Relaxed structures from a DFT study of these cases:
- C on O's site with added H near the interface of amorphous Al2O3 on bixbyite In2O3(001)
- C on O's site near the interface of amorphous Al2O3 on bixbyite In2O3(001)

They can include metastable forms and reference structures, such as a clean host or a free molecule. Learned potentials proposed many of the starting structures, and made any amorphous part.

A periodic cell (Al44CIn48O137, charge +5, net moment 1 μB), relaxed in r2SCAN:
230
Lattice="10.1571 0 0 0 10.1571 0 0 0 26.5713" pbc="T T T"
O 6.559 4.124 0.054
O 1.997 4.532 0.344
O 3.905 9.49 0.334
In 2.701 7.805 0.971
In 7.904 2.741 1.093
In 0.101 5.001 1.095
In 0.23 9.852 1.063
In 5.316 0.593 1.231
In 7.623 7.778 1.153
In 2.73 2.786 1.264
In 5.366 5.458 1.264
O 9.331 1.274 2.055
O 1.224 6.468 2.143
O 6.327 9.124 2.123
O 4.242 4.043 2.22
O 4.025 6.812 2.344
O 1.74 9.195 2.407
O 3.7 1.345 2.541
O 8.765 4.157 2.467
O 6.811 6.362 2.523
O 9.096 8.689 2.463
O 6.536 1.776 2.594
O 1.408 3.649 2.709
In 7.842 0.15 3.282
In 2.683 5.268 3.291
In 9.996 2.686 3.644
In 0.501 7.789 3.632
In 5.532 7.781 3.641
In 4.952 2.691 3.738
In 2.687 0.171 3.969
In 7.811 5.24 4.031
O 8.763 1.277 4.838
O 1.366 1.712 4.811
O 6.462 3.704 4.806
O 9.132 6.819 4.779
O 4.026 8.737 4.764
O 6.813 9.216 4.832
O 3.683 4.171 4.9
O 1.765 6.37 4.885
O 9.231 4.04 5.241
O 6.326 6.463 5.232
O 1.281 9.117 5.205
O 4.12 1.359 5.27
In 7.773 7.793 6.139
In 5.248 9.972 6.145
In 0.17 0.504 6.156
In 2.7 2.732 6.16
In 7.8 2.702 6.152
In 5.235 4.923 6.196
In 0.192 5.595 6.154
In 2.696 7.793 6.186
O 6.359 1.359 7.137
O 9.206 9.128 7.128
O 1.289 4.079 7.188
O 4.129 6.45 7.258
O 6.81 4.114 7.515
O 8.774 6.373 7.518
O 1.73 1.307 7.551
O 9.115 1.734 7.609
O 6.436 8.752 7.6
O 3.672 9.215 7.559
O 4.022 3.68 7.673
O 1.387 6.844 7.667
In 7.769 0.167 8.294
In 2.703 5.267 8.381
In 5.585 2.669 8.65
In 0.504 2.721 8.653
In 4.9 7.83 8.705
In 9.958 7.801 8.66
In 2.696 0.199 9.032
In 7.827 5.216 8.972
O 9.153 3.672 9.821
O 6.448 6.793 9.782
O 6.809 1.223 9.924
O 4.061 1.728 9.9
O 1.297 8.813 9.886
O 8.697 9.213 9.861
O 1.747 4.195 9.967
O 3.656 6.399 10.117
O 6.399 3.983 10.223
O 1.262 1.4 10.32
O 9.219 6.465 10.323
O 4.087 9.146 10.366
In 5.319 5.499 11.074
In 0.046 10.057 11.142
In 2.71 2.733 11.176
In 7.801 2.669 11.161
In 0.146 4.909 11.203
In 7.729 7.79 11.154
In 2.605 7.874 11.207
In 5.253 0.522 11.257
O 4.152 4.161 12.22
O 9.172 1.355 12.336
O 6.273 9.077 12.302
O 1.36 6.439 12.404
O 8.733 4.124 12.529
O 9.061 8.806 12.516
O 6.662 6.248 12.583
O 6.455 1.81 12.651
O 1.359 3.576 12.689
O 3.678 1.464 12.763
O 1.743 9.192 12.825
In 7.699 0.139 13.398
In 2.643 5.1 13.352
In 0.328 7.85 13.682
In 4.972 2.842 13.778
In 9.906 2.757 13.75
O 3.799 7.146 13.858
In 5.963 7.675 13.938
In 2.48 0.497 14.09
In 7.828 5.153 14.098
O 8.95 6.803 14.575
O 3.782 4.467 14.915
C 3.407 7.796 14.88
O 7.17 8.958 14.998
O 0.926 1.486 15.06
O 6.548 3.589 15.113
O 5.568 1.189 15.248
O 8.462 1.257 15.173
O 9.213 3.972 15.281
O 4.159 8.763 15.276
O 2.274 7.532 15.42
O 6.292 6.244 15.487
O 9.932 9.024 15.566
Al 8.455 8.018 15.746
Al 7.017 1.998 15.807
Al 9.874 0.541 15.968
O 3.11 0.928 16.25
Al 4.655 0.108 16.254
O 1.581 3.746 16.284
Al 6.074 4.775 16.388
Al 3.149 4.542 16.546
Al 10.12 4.504 16.647
Al 1.806 2.004 16.81
O 0.193 6.186 16.89
Al 1.631 7.06 17.073
O 4.707 3.91 17.206
O 7.549 4.861 17.428
O 0.422 1.065 17.538
O 8.295 7.852 17.494
O 7.167 2.012 17.556
O 2.867 5.927 17.636
O 5.584 9.73 17.607
O 1.183 8.359 18.152
O 9.727 3.774 18.269
O 2.413 2.811 18.404
Al 7.775 6.362 18.359
Al 7.94 3.377 18.473
Al 4.164 3.122 18.702
Al 9.648 8.12 18.697
Al 6.424 0.773 18.78
Al 5.592 8.32 18.829
O 3.883 7.992 18.898
O 6.194 6.639 19.038
Al 0.575 0.734 19.337
O 4.861 1.634 19.335
Al 1.025 3.595 19.386
Al 3.203 6.144 19.537
Al 2.408 8.711 19.493
O 8.96 6.783 19.646
O 9.506 9.607 19.627
O 2.253 0.265 19.744
O 6.776 3.884 19.669
O 4.205 4.53 19.733
O 6.614 9.399 19.769
O 7.622 1.454 19.994
O 0.24 2.23 20.226
O 1.77 4.947 20.163
O 1.986 7.303 20.398
Al 5.912 5.372 20.531
Al 3.947 0.967 20.845
Al 8.077 9.889 20.817
Al 6.532 2.607 20.986
O 4.395 6.437 21.064
Al 8.575 6.771 21.438
O 3.106 2.431 21.511
Al 3.763 4.111 21.508
O 5.568 1.248 21.744
Al 9.338 2.312 21.728
O 7.242 5.714 21.657
O 3.685 9.5 21.724
O 5.479 3.973 21.8
Al 1.621 6.135 21.767
O 7.876 8.384 21.861
O 9.133 0.573 22.06
O 7.818 3.039 22.08
O 10.037 6.082 22.142
Al 4.017 7.731 22.238
O 0.207 3.412 22.615
O 2.535 4.674 22.605
O 1.474 0.976 22.925
Al 1.867 2.842 22.896
O 2.444 7.328 22.905
Al 6.927 4.273 23.126
Al 2.907 10.146 23.215
Al 0.004 0.07 23.446
Al 6.933 8.316 23.436
Al 5.732 1.202 23.521
O 5.209 7.805 23.525
Al 9.961 4.936 23.553
O 0.117 8.557 23.946
O 6.918 10.058 23.998
O 4.09 0.942 24.084
O 6.157 2.776 24.132
O 6.115 5.465 24.142
O 8.398 4.67 24.203
O 7.962 7.358 24.453
O 1.747 3.164 24.648
O 0.921 5.847 24.608
Al 1.767 7.713 24.601
O 2.49 9.368 24.672
O 9.523 1.088 24.793
Al 4.839 6.394 24.935
O 4.149 4.615 25.329
Al 2.38 4.902 25.267
Al 7.457 5.773 25.339
Al 7.95 0.4 25.399
Al 9.441 7.792 25.421
O 3.149 6.827 25.497
Al 0.516 2.274 25.609
Al 5.306 3.292 25.595
Al 3.243 0.498 25.765
O 6.03 6.772 26.304
O 0.884 8.084 26.324
O 8.615 9.182 26.308
O 4.248 2.029 26.418
O 1.623 1.182 26.545
O 6.94 1.26 26.48
O 9.627 3.285 26.533
O 8.806 6.36 26.561

A periodic cell (Al44CIn48O137, charge +5, net moment 1 μB), relaxed in r2SCAN:
230
Lattice="10.1571 0 0 0 10.1571 0 0 0 26.5713" pbc="T T T"
O 6.557 4.116 0.067
O 1.999 4.536 0.35
O 3.903 9.492 0.346
In 2.699 7.806 0.975
In 7.904 2.739 1.101
In 0.1 5 1.102
In 0.23 9.854 1.071
In 5.316 0.595 1.24
In 7.621 7.778 1.157
In 2.73 2.788 1.269
In 5.364 5.457 1.269
O 9.33 1.274 2.072
O 6.325 9.124 2.134
O 4.238 4.048 2.236
O 1.219 6.468 2.157
O 4.022 6.814 2.351
O 1.736 9.196 2.421
O 8.762 4.158 2.48
O 6.806 6.364 2.535
O 9.091 8.689 2.474
O 3.697 1.347 2.555
O 6.533 1.777 2.607
O 1.406 3.648 2.719
In 7.839 0.15 3.294
In 2.678 5.271 3.303
In 0.495 7.791 3.644
In 9.991 2.69 3.656
In 5.524 7.784 3.651
In 4.947 2.693 3.751
In 2.679 0.174 3.982
In 7.804 5.242 4.042
O 1.357 1.716 4.83
O 6.452 3.708 4.825
O 9.123 6.823 4.797
O 4.018 8.737 4.785
O 6.803 9.221 4.847
O 8.754 1.281 4.854
O 3.676 4.177 4.92
O 1.76 6.374 4.903
O 6.314 6.466 5.248
O 1.272 9.121 5.222
O 4.11 1.364 5.287
O 9.223 4.044 5.258
In 0.159 0.508 6.172
In 2.689 2.739 6.177
In 7.789 2.706 6.169
In 5.225 4.929 6.216
In 0.182 5.599 6.17
In 2.684 7.798 6.208
In 7.761 7.797 6.155
In 5.238 9.976 6.16
O 9.192 9.133 7.146
O 6.344 1.366 7.158
O 1.279 4.084 7.209
O 4.118 6.454 7.295
O 6.796 4.118 7.537
O 8.76 6.379 7.537
O 1.718 1.316 7.57
O 9.104 1.738 7.629
O 6.421 8.757 7.619
O 3.659 9.225 7.584
O 4.009 3.686 7.7
O 1.372 6.844 7.687
In 7.755 0.172 8.313
In 2.688 5.274 8.409
In 0.491 2.729 8.674
In 5.57 2.675 8.674
In 4.883 7.844 8.732
In 9.941 7.807 8.682
In 7.812 5.226 8.992
In 2.677 0.215 9.056
O 9.139 3.681 9.838
O 6.426 6.802 9.804
O 6.791 1.234 9.938
O 4.038 1.749 9.95
O 1.287 8.822 9.875
O 8.672 9.212 9.881
O 1.735 4.204 9.991
O 6.386 3.994 10.243
O 3.636 6.418 10.177
O 1.238 1.421 10.344
O 9.191 6.471 10.347
O 4.063 9.169 10.388
In 5.309 5.505 11.101
In 2.677 2.742 11.23
In 7.786 2.676 11.182
In 0.132 4.924 11.22
In 7.693 7.798 11.193
In 2.591 7.915 11.243
In 0.023 10.06 11.16
In 5.239 0.534 11.281
O 4.133 4.162 12.239
O 9.145 1.366 12.348
O 6.237 9.093 12.325
O 1.341 6.477 12.384
O 8.723 4.129 12.54
O 9.011 8.801 12.538
O 6.62 6.27 12.613
O 6.418 1.822 12.658
O 1.36 3.666 12.722
O 1.566 9.294 12.673
O 3.616 1.459 12.833
In 7.669 0.132 13.416
In 2.671 5.215 13.351
O 3.706 7.482 13.596
In 0.321 7.87 13.688
In 4.937 2.832 13.806
In 9.927 2.759 13.751
In 5.862 7.67 13.998
In 2.486 0.332 14.112
In 7.824 5.161 14.107
O 8.978 6.787 14.573
C 3.264 8.1 14.711
O 3.811 4.571 14.897
O 0.956 1.445 15.017
O 7.155 8.935 14.997
O 6.537 3.566 15.108
O 5.566 1.154 15.246
O 8.461 1.257 15.168
O 9.225 3.962 15.282
O 2.188 7.508 15.268
O 6.345 6.217 15.482
O 4.253 8.546 15.504
O 9.915 9.028 15.543
Al 8.446 8.001 15.731
Al 7.008 1.978 15.809
Al 9.882 0.544 15.948
Al 4.684 0.017 16.244
O 3.127 0.848 16.233
O 1.621 3.719 16.254
Al 6.087 4.758 16.39
Al 3.161 4.572 16.523
Al 0.001 4.492 16.633
Al 1.848 1.971 16.784
O 0.239 6.171 16.869
Al 1.668 7.086 16.977
O 4.703 3.892 17.176
O 7.557 4.848 17.429
O 0.442 1.062 17.512
O 8.322 7.828 17.482
O 7.178 2.009 17.555
O 2.887 5.952 17.607
O 5.626 9.729 17.623
O 1.215 8.358 18.103
O 9.752 3.769 18.254
O 2.428 2.785 18.389
Al 7.792 6.351 18.355
Al 7.963 3.37 18.469
Al 4.174 3.114 18.685
Al 9.688 8.093 18.675
Al 6.442 0.768 18.786
Al 5.617 8.318 18.836
O 3.911 7.987 18.919
O 6.216 6.636 19.043
Al 0.591 0.725 19.316
O 4.88 1.637 19.337
Al 1.047 3.581 19.373
Al 3.214 6.148 19.511
Al 2.418 8.703 19.463
O 8.983 6.769 19.637
O 9.531 9.588 19.606
O 2.267 0.256 19.73
O 6.804 3.881 19.671
O 4.228 4.532 19.703
O 6.633 9.396 19.785
O 7.646 1.451 19.994
O 0.251 2.22 20.211
O 1.802 4.93 20.152
O 1.979 7.298 20.371
Al 5.924 5.365 20.525
Al 3.956 0.968 20.842
Al 8.106 9.875 20.809
Al 6.54 2.603 20.982
O 4.388 6.416 21.067
Al 8.59 6.761 21.428
O 3.111 2.436 21.499
Al 3.763 4.126 21.484
O 5.575 1.249 21.745
Al 9.345 2.306 21.712
O 7.251 5.711 21.659
O 3.697 9.502 21.728
O 5.482 3.971 21.79
Al 1.634 6.136 21.753
O 7.901 8.375 21.861
O 9.154 0.566 22.052
O 7.824 3.03 22.084
O 10.052 6.076 22.134
Al 4.025 7.729 22.231
O 0.213 3.407 22.602
O 2.54 4.674 22.602
O 1.489 0.978 22.933
Al 1.877 2.846 22.89
O 2.448 7.331 22.895
Al 6.935 4.271 23.123
Al 2.921 10.146 23.218
Al 0.016 0.072 23.447
Al 6.946 8.312 23.43
Al 5.741 1.201 23.519
Al 9.975 4.932 23.546
O 5.221 7.798 23.517
O 0.125 8.559 23.954
O 6.927 10.055 23.997
O 4.101 0.942 24.092
O 6.164 2.774 24.136
O 6.124 5.459 24.148
O 8.41 4.671 24.2
O 7.968 7.36 24.46
O 1.742 3.173 24.646
O 0.924 5.852 24.609
Al 1.774 7.712 24.595
O 2.501 9.365 24.674
O 9.527 1.088 24.794
Al 4.846 6.391 24.934
O 4.152 4.614 25.335
Al 2.382 4.906 25.271
Al 7.468 5.774 25.337
Al 7.954 0.397 25.401
Al 9.449 7.792 25.427
O 3.154 6.827 25.494
Al 0.517 2.276 25.609
Al 5.309 3.291 25.597
Al 3.247 0.497 25.768
O 6.035 6.769 26.309
O 0.891 8.086 26.333
O 8.621 9.181 26.316
O 4.25 2.03 26.427
O 1.625 1.185 26.548
O 6.946 1.252 26.489
O 9.63 3.28 26.546
O 8.81 6.359 26.568

A periodic cell (Al44CIn48O137, charge +6), relaxed in r2SCAN:
230
Lattice="10.1571 0 0 0 10.1571 0 0 0 26.5713" pbc="T T T"
O 6.56 4.128 0.06
O 3.903 9.496 0.341
O 2 4.542 0.358
In 2.702 7.812 0.974
In 7.904 2.747 1.095
In 0.098 5.01 1.095
In 0.231 9.857 1.066
In 5.317 0.598 1.233
In 7.619 7.783 1.154
In 2.729 2.789 1.267
In 5.363 5.461 1.266
O 9.331 1.277 2.064
O 6.324 9.128 2.132
O 4.24 4.049 2.232
O 1.221 6.471 2.156
O 4.022 6.817 2.352
O 1.737 9.199 2.418
O 8.767 4.161 2.475
O 6.807 6.367 2.531
O 9.092 8.692 2.471
O 3.701 1.348 2.551
O 6.536 1.781 2.602
O 1.414 3.646 2.724
In 7.84 0.153 3.282
In 2.68 5.272 3.292
In 9.995 2.688 3.643
In 0.497 7.794 3.634
In 5.526 7.785 3.641
In 4.95 2.694 3.739
In 2.683 0.174 3.971
In 7.807 5.242 4.029
O 8.758 1.276 4.847
O 1.36 1.714 4.826
O 6.456 3.709 4.816
O 9.13 6.82 4.79
O 4.024 8.737 4.784
O 6.81 9.222 4.842
O 3.679 4.178 4.916
O 1.766 6.371 4.902
O 6.32 6.468 5.244
O 1.28 9.118 5.219
O 4.114 1.363 5.283
O 9.226 4.04 5.251
In 7.794 2.703 6.147
In 0.188 5.595 6.15
In 7.769 7.795 6.136
In 5.244 9.974 6.143
In 0.164 0.504 6.154
In 2.695 2.736 6.161
In 5.23 4.928 6.197
In 2.692 7.795 6.194
O 6.35 1.361 7.146
O 9.203 9.129 7.138
O 1.284 4.086 7.201
O 4.128 6.448 7.29
O 6.8 4.112 7.524
O 8.773 6.375 7.53
O 1.723 1.311 7.571
O 9.106 1.735 7.621
O 6.43 8.753 7.609
O 3.668 9.215 7.589
O 4.009 3.68 7.696
O 1.391 6.852 7.694
In 7.759 0.168 8.284
In 2.695 5.268 8.386
In 0.494 2.727 8.647
In 5.578 2.669 8.647
In 4.899 7.836 8.714
In 9.952 7.802 8.659
In 2.69 0.205 9.043
In 7.82 5.216 8.966
O 9.148 3.674 9.826
O 6.441 6.794 9.794
O 6.808 1.221 9.931
O 4.059 1.729 9.928
O 1.281 8.819 9.924
O 8.675 9.207 9.858
O 1.746 4.203 9.983
O 6.392 3.983 10.228
O 3.644 6.405 10.174
O 1.257 1.407 10.342
O 9.22 6.468 10.341
O 4.073 9.15 10.404
In 5.319 5.495 11.078
In 0.004 10.08 11.111
In 2.706 2.74 11.182
In 7.79 2.674 11.159
In 0.138 4.906 11.203
In 7.73 7.785 11.16
In 2.594 7.884 11.226
In 5.262 0.522 11.258
O 4.149 4.155 12.228
O 9.158 1.362 12.336
O 6.281 9.076 12.312
O 1.37 6.448 12.422
O 8.727 4.125 12.529
O 9.08 8.82 12.508
O 6.654 6.245 12.585
O 6.44 1.808 12.653
O 1.352 3.592 12.695
O 3.658 1.469 12.797
O 1.792 9.169 12.892
In 7.699 0.139 13.406
In 2.644 5.101 13.359
In 9.897 2.759 13.748
In 0.325 7.856 13.687
In 4.969 2.846 13.788
O 3.801 7.142 13.813
In 5.979 7.671 13.948
In 2.48 0.5 14.113
In 7.819 5.145 14.103
O 8.932 6.811 14.538
C 3.402 7.806 14.826
O 3.766 4.454 14.915
O 0.91 1.464 15.029
O 7.179 8.956 15.007
O 6.539 3.591 15.11
O 5.557 1.194 15.246
O 8.453 1.253 15.168
O 4.154 8.789 15.198
O 9.2 3.962 15.276
O 2.294 7.522 15.397
O 6.289 6.236 15.484
O 9.94 9.018 15.543
Al 8.466 8.004 15.748
Al 7.012 2 15.809
Al 9.865 0.534 15.963
Al 4.658 0.098 16.248
O 3.09 0.898 16.206
O 1.574 3.717 16.258
Al 6.08 4.774 16.407
Al 3.139 4.518 16.557
Al 10.119 4.491 16.638
Al 1.806 1.993 16.819
O 0.214 6.176 16.804
Al 1.638 7.05 17.065
O 4.709 3.901 17.202
O 7.559 4.856 17.429
O 0.419 1.059 17.526
O 8.315 7.834 17.491
O 7.164 2.012 17.551
O 2.865 5.913 17.627
O 5.58 9.724 17.6
O 1.175 8.344 18.142
O 9.733 3.774 18.261
O 2.424 2.819 18.384
Al 7.777 6.356 18.372
Al 7.945 3.364 18.488
Al 4.176 3.127 18.712
Al 9.649 8.12 18.713
Al 6.421 0.774 18.781
Al 5.584 8.318 18.837
O 3.873 7.991 18.877
O 6.192 6.641 19.029
Al 0.566 0.735 19.342
O 4.856 1.627 19.328
Al 1.028 3.599 19.388
Al 3.199 6.145 19.543
Al 2.404 8.712 19.488
O 9.498 9.612 19.624
O 2.243 0.266 19.722
O 6.769 3.89 19.665
O 4.204 4.535 19.739
O 8.964 6.78 19.652
O 6.611 9.405 19.766
O 7.624 1.469 19.98
O 0.239 2.236 20.222
O 1.768 4.955 20.151
O 1.984 7.308 20.398
Al 5.911 5.382 20.54
Al 8.073 9.895 20.824
Al 3.963 0.971 20.856
Al 6.541 2.618 20.991
O 4.402 6.456 21.055
O 3.11 2.431 21.509
Al 3.769 4.107 21.515
Al 8.579 6.776 21.451
O 5.582 1.253 21.744
Al 9.348 2.319 21.738
O 7.244 5.72 21.657
O 3.684 9.508 21.719
O 5.484 3.979 21.803
Al 1.623 6.144 21.775
O 7.875 8.39 21.861
O 9.135 0.58 22.058
O 7.827 3.049 22.079
O 10.041 6.087 22.148
Al 4.021 7.739 22.241
O 0.215 3.421 22.617
O 2.538 4.679 22.598
O 1.474 0.983 22.925
Al 1.872 2.847 22.904
O 2.449 7.336 22.907
Al 6.932 4.277 23.135
Al 2.906 10.151 23.217
Al 6.935 8.322 23.443
Al 0.004 0.075 23.451
Al 5.736 1.206 23.526
O 5.212 7.811 23.529
Al 9.967 4.942 23.561
O 0.119 8.562 23.951
O 6.921 10.064 24.002
O 4.09 0.951 24.08
O 6.16 2.782 24.134
O 6.118 5.471 24.146
O 8.402 4.674 24.208
O 7.966 7.363 24.456
O 0.927 5.855 24.613
Al 1.77 7.719 24.605
O 1.749 3.174 24.655
O 2.492 9.374 24.674
O 9.524 1.095 24.795
Al 4.842 6.401 24.94
O 4.152 4.622 25.339
Al 2.383 4.912 25.281
Al 7.46 5.778 25.344
Al 7.952 0.405 25.404
Al 9.443 7.799 25.426
O 3.151 6.834 25.503
Al 0.516 2.28 25.614
Al 5.308 3.297 25.599
Al 3.243 0.503 25.768
O 6.033 6.778 26.311
O 0.887 8.091 26.332
O 8.616 9.188 26.315
O 4.248 2.034 26.422
O 6.94 1.265 26.485
O 9.629 3.289 26.542
O 1.623 1.188 26.551
O 8.807 6.366 26.566

A periodic cell (Al44CIn48O137, charge +4), relaxed in r2SCAN:
230
Lattice="10.1571 0 0 0 10.1571 0 0 0 26.5713" pbc="T T T"
O 6.55 4.102 0.074
O 1.996 4.53 0.34
O 3.901 9.486 0.349
In 2.694 7.8 0.976
In 7.902 2.73 1.106
In 0.101 4.99 1.105
In 0.227 9.85 1.074
In 5.312 0.592 1.246
In 7.62 7.773 1.158
In 2.728 2.787 1.27
In 5.364 5.452 1.27
O 9.328 1.27 2.078
O 6.325 9.12 2.134
O 4.233 4.046 2.237
O 1.216 6.465 2.156
O 4.02 6.811 2.349
O 1.734 9.194 2.422
O 8.755 4.156 2.482
O 6.803 6.362 2.536
O 9.089 8.686 2.475
O 3.691 1.347 2.556
O 6.527 1.774 2.611
O 1.397 3.651 2.713
In 7.837 0.149 3.305
In 2.674 5.272 3.311
In 9.986 2.693 3.667
In 0.493 7.79 3.651
In 5.52 7.786 3.658
In 4.942 2.695 3.76
In 2.672 0.178 3.99
In 7.801 5.244 4.051
O 1.354 1.722 4.832
O 6.449 3.711 4.83
O 9.116 6.828 4.8
O 4.011 8.741 4.782
O 6.796 9.222 4.849
O 8.748 1.288 4.86
O 3.673 4.179 4.92
O 1.754 6.381 4.901
O 6.31 6.469 5.249
O 1.264 9.129 5.223
O 4.103 1.368 5.287
O 9.219 4.05 5.261
In 0.155 0.517 6.189
In 2.685 2.746 6.191
In 7.785 2.715 6.188
In 5.22 4.935 6.231
In 0.177 5.607 6.186
In 2.677 7.807 6.219
In 7.755 7.803 6.17
In 5.229 9.982 6.173
O 6.335 1.377 7.164
O 1.277 4.091 7.213
O 9.181 9.143 7.15
O 4.111 6.466 7.294
O 6.795 4.131 7.546
O 8.75 6.386 7.542
O 1.714 1.328 7.57
O 9.101 1.748 7.636
O 6.41 8.764 7.622
O 3.651 9.241 7.577
O 4.009 3.699 7.699
O 1.358 6.845 7.677
In 7.745 0.182 8.33
In 2.684 5.289 8.429
In 0.488 2.745 8.697
In 5.563 2.689 8.698
In 9.935 7.815 8.699
In 4.867 7.858 8.75
In 7.805 5.242 9.017
In 2.667 0.232 9.068
O 6.416 6.818 9.813
O 1.29 8.835 9.837
O 6.782 1.256 9.943
O 9.133 3.697 9.85
O 8.656 9.215 9.887
O 4.022 1.78 9.961
O 1.727 4.215 9.995
O 3.631 6.448 10.168
O 1.225 1.445 10.344
O 6.38 4.016 10.254
O 9.174 6.482 10.351
O 4.06 9.198 10.37
In 5.296 5.526 11.121
In 7.78 2.694 11.205
In 0.136 4.949 11.245
In 7.67 7.808 11.227
In 0.005 10.069 11.159
In 5.219 0.557 11.3
In 2.661 2.764 11.272
In 2.593 7.955 11.269
O 4.118 4.195 12.252
O 6.213 9.114 12.326
O 9.134 1.381 12.356
O 1.322 6.497 12.356
O 8.728 4.139 12.553
O 6.604 6.293 12.634
O 8.978 8.804 12.559
O 1.483 9.33 12.572
O 6.4 1.845 12.659
O 3.587 1.468 12.841
O 1.371 3.727 12.752
In 7.647 0.133 13.426
In 2.699 5.319 13.383
O 3.674 7.574 13.506
In 0.34 7.894 13.69
In 4.907 2.828 13.825
In 9.96 2.762 13.76
In 5.78 7.669 14.038
In 2.514 0.223 14.103
In 7.835 5.177 14.114
O 9.02 6.777 14.589
C 3.183 8.299 14.648
O 3.836 4.567 14.897
O 1.005 1.428 15.011
O 7.144 8.916 14.988
O 6.544 3.55 15.109
O 5.591 1.117 15.226
O 8.481 1.261 15.168
O 2.167 7.461 15.203
O 9.246 3.968 15.291
O 6.378 6.205 15.49
O 4.253 8.489 15.523
O 9.906 9.032 15.553
Al 8.441 7.999 15.715
Al 7.013 1.961 15.803
Al 9.91 0.55 15.935
Al 4.691 10.132 16.226
O 3.196 0.893 16.32
O 1.638 3.727 16.273
Al 6.095 4.742 16.379
Al 3.179 4.584 16.517
Al 0.018 4.5 16.645
Al 1.881 1.966 16.774
O 0.248 6.176 16.94
Al 1.692 7.096 16.913
O 4.711 3.889 17.178
O 7.56 4.834 17.43
O 0.46 1.066 17.506
O 8.32 7.821 17.472
O 7.185 1.998 17.554
O 2.897 5.959 17.602
O 5.648 9.713 17.618
O 1.25 8.365 18.068
O 9.757 3.764 18.264
Al 7.802 6.343 18.339
O 2.429 2.78 18.41
Al 7.97 3.363 18.457
Al 9.723 8.06 18.632
Al 4.175 3.095 18.671
Al 6.452 0.753 18.776
Al 5.639 8.307 18.818
O 3.937 7.973 18.941
O 6.232 6.621 19.049
Al 0.609 0.711 19.296
O 4.898 1.633 19.346
Al 1.056 3.568 19.372
Al 2.43 8.692 19.434
Al 3.223 6.141 19.489
O 8.995 6.758 19.623
O 9.558 9.559 19.586
O 2.286 0.242 19.737
O 6.82 3.861 19.674
O 4.242 4.52 19.69
O 6.648 9.379 19.782
O 7.657 1.428 19.998
O 0.261 2.199 20.207
O 1.819 4.912 20.168
O 1.979 7.291 20.351
Al 5.931 5.343 20.51
Al 3.947 0.957 20.831
Al 8.129 9.852 20.785
Al 6.536 2.58 20.973
O 4.379 6.386 21.075
Al 8.595 6.746 21.404
O 3.112 2.432 21.499
Al 3.759 4.132 21.469
O 5.568 1.235 21.747
Al 9.34 2.288 21.692
O 7.256 5.696 21.654
Al 1.64 6.126 21.732
O 3.705 9.493 21.738
O 5.481 3.957 21.785
O 7.914 8.358 21.854
O 9.164 0.547 22.044
O 7.819 3.006 22.084
O 10.057 6.066 22.123
Al 4.024 7.718 22.22
O 0.209 3.392 22.589
O 2.541 4.664 22.611
O 1.495 0.97 22.94
Al 1.877 2.841 22.88
O 2.446 7.322 22.885
Al 6.935 4.259 23.11
Al 2.929 10.138 23.219
Al 0.019 0.064 23.441
Al 6.952 8.301 23.416
Al 5.742 1.192 23.514
Al 9.978 4.922 23.53
O 5.226 7.782 23.508
O 0.128 8.553 23.955
O 6.928 10.043 23.994
O 4.106 0.932 24.102
O 6.167 2.762 24.139
O 6.127 5.444 24.146
O 8.414 4.664 24.192
O 7.969 7.356 24.459
O 1.732 3.167 24.639
O 0.919 5.847 24.605
Al 1.775 7.702 24.585
O 2.506 9.353 24.673
O 9.525 1.078 24.79
Al 4.847 6.379 24.926
O 4.15 4.604 25.328
Al 2.379 4.897 25.258
Al 7.473 5.77 25.327
Al 7.953 0.386 25.398
Al 9.452 7.784 25.425
O 3.155 6.817 25.485
Al 0.513 2.268 25.604
Al 5.308 3.282 25.595
Al 3.247 0.489 25.768
O 6.034 6.758 26.304
O 0.893 8.079 26.332
O 8.623 9.173 26.315
O 4.248 2.024 26.431
O 1.623 1.178 26.544
O 6.948 1.238 26.494
O 9.627 3.269 26.548
O 8.809 6.351 26.566
